Computed values

cubic NiSi2 (Fm-3m, cubic), randomly distributed Si_Ni substitutional defects, 36% of Ni sites, equivalent to 12.1 per 100 total lattice sites / DFT (PBEsol) (remark: the lattice partly rebuilt itself on relaxing; a cell changed shape, which a film might not allow) / closest Ni···Ni contact: 3.55 Å / minimum Ni–Si nearest-neighbor distance: 2.20 Å / closest Si···Si contact: 2.30 Å